First-principles data

At the r2SCAN+rVV10 level, SrLa$_6$Te$_8$ (strontium lanthanum telluride) (space group Fm-3m) shows a principal component of the electric field gradient at the strontium site of 0.00 ×10²¹ V/m², a principal component of the electric field gradient at the lanthanum site of -1.05 ×10²¹ V/m², an EFG asymmetry parameter η at the La site of 0.67, a magnitude of e²qQ/h at the La site of 5.25 MHz and a highest ν$_{NQR}$(La) of 1.07 MHz.
At the DFT-r2SCAN level, Cu$_2$FeSiS$_4$ (space group I-42m) shows a principal component of the electric field gradient at the copper site of -1.25 ×10²¹ V/m², an EFG asymmetry parameter η at the Cu site of 0.06, a magnitude of e²qQ/h at the Cu site of 6.66 MHz, a highest ν$_{NQR}$(Cu) of 3.33 MHz, a principal component of the electric field gradient at the iron site of -11.0 ×10²¹ V/m² and an EFG asymmetry parameter η at the Fe site of 0.02.
At the DFT-r2SCAN level, K$_2$CdZrO$_4$ (potassium cadmium zirconium oxide) (space group P2/m) shows a principal component of the electric field gradient at the cadmium site of 12.8 ×10²¹ V/m², an EFG asymmetry parameter η at the Cd site of 0.05, a principal component of the electric field gradient at the zirconium site of 9.16 ×10²¹ V/m², an EFG asymmetry parameter η at the Zr site of 0.50, a magnitude of e²qQ/h at the Zr site of 39.0 MHz and a highest ν$_{NQR}$(Zr) of 11.2 MHz.
According to DFT-r2SCAN, intermetallic Y$_5$Ru$_4$Sn (space group P4/mmm) has a principal component of the electric field gradient at the tin site of -12.0 ×10²¹ V/m² and an EFG asymmetry parameter η at the Sn site of 0.00.
According to DFT-r2SCAN, intermetallic Pt$_8$Zn$_2$Ga (space group C2/m) has a principal component of the electric field gradient at the zinc site of -2.56 ×10²¹ V/m², an EFG asymmetry parameter η at the Zn site of 0.18, a magnitude of e²qQ/h at the Zn site of 7.56 MHz, a highest ν$_{NQR}$(Zn) of 2.25 MHz, a principal component of the electric field gradient at the gallium site of -4.80 ×10²¹ V/m² and an EFG asymmetry parameter η at the Ga site of 0.57.
At the r2SCAN+rVV10 level, La$_6$As$_4$P (space group Cmcm) shows a principal component of the electric field gradient at the phosphorus site of 2.88 ×10²¹ V/m² and an EFG asymmetry parameter η at the P site of 0.34.
At the r2SCAN+rVV10 level, C$_8$H$_8$HoNO$_9$ (space group P-1) shows a principal component of the electric field gradient at the nitrogen site of -3.09 ×10²¹ V/m², an EFG asymmetry parameter η at the N site of 0.89, a magnitude of e²qQ/h at the N site of 1.53 MHz and a highest ν$_{NQR}$(N) of 1.48 MHz.
According to DFT-r2SCAN, intermetallic CaIn$_2$GaSn (space group Cmcm) has a principal component of the electric field gradient at the tin site of 13.8 ×10²¹ V/m² and an EFG asymmetry parameter η at the Sn site of 0.71.
According to DFT-r2SCAN, intermetallic SmPtSn (space group Pnma) has a principal component of the electric field gradient at the tin site of 10.1 ×10²¹ V/m² and an EFG asymmetry parameter η at the Sn site of 0.08.
According to DFT-r2SCAN, intermetallic Ti$_2$Nb$_6$Ru (space group C2/m) has a principal component of the electric field gradient at the titanium site of 0.97 ×10²¹ V/m², an EFG asymmetry parameter η at the Ti site of 0.67, a magnitude of e²qQ/h at the Ti site of 5.82 MHz, a highest ν$_{NQR}$(Ti) of 1.19 MHz, a principal component of the electric field gradient at the ruthenium site of 5.93 ×10²¹ V/m² and an EFG asymmetry parameter η at the Ru site of 0.73.
According to DFT-r2SCAN, Ta6AlSn (space group Pm-3) has a principal component of the electric field gradient at the tantalum site of -11.0 ×10²¹ V/m², an EFG asymmetry parameter η at the Ta site of 0.70, a magnitude of e²qQ/h at the Ta site of 841 MHz, a highest ν$_{NQR}$(Ta) of 171 MHz, a principal component of the electric field gradient at the aluminum site of 0.00 ×10²¹ V/m² and a principal component of the electric field gradient at the tin site of 0.00 ×10²¹ V/m².
According to r2SCAN+rVV10, C$_{24}$H$_{42}$Br$_2$N$_2$S$_2$Si$_2$ (space group P-1) has a principal component of the electric field gradient at the nitrogen site of -8.71 ×10²¹ V/m², an EFG asymmetry parameter η at the N site of 0.07, a magnitude of e²qQ/h at the N site of 4.31 MHz, a highest ν$_{NQR}$(N) of 3.31 MHz, a principal component of the electric field gradient at the silicon site of 3.43 ×10²¹ V/m² and an EFG asymmetry parameter η at the Si site of 0.24.
According to r2SCAN+rVV10, Cs$_2$TcICl$_5$ (space group I4mm) has a principal component of the electric field gradient at the cesium site of -2.04 ×10²¹ V/m², an EFG asymmetry parameter η at the Cs site of 0.57, a magnitude of e²qQ/h at the Cs site of 0.169 MHz, a highest ν$_{NQR}$(Cs) of 0.035 MHz, a principal component of the electric field gradient at the technetium site of 1.00 ×10²¹ V/m² and an EFG asymmetry parameter η at the Tc site of 0.00.
According to DFT-r2SCAN, Cu$_3$Rh$_3$Se$_8$ (copper rhodium selenide) (space group R-3m) has a principal component of the electric field gradient at the rhodium site of -3.25 ×10²¹ V/m² and an EFG asymmetry parameter η at the Rh site of 0.06.
At the DFT-r2SCAN level, Sc$_3$AuC$_2$ (scandium gold carbide) (space group P6$_3$/mmc) shows a principal component of the electric field gradient at the carbon site of 0.84 ×10²¹ V/m² and an EFG asymmetry parameter η at the C site of 0.00.
At the DFT-r2SCAN level, Ti2WSn (space group P4/mmm) shows a principal component of the electric field gradient at the tin site of 3.06 ×10²¹ V/m² and an EFG asymmetry parameter η at the Sn site of 0.00.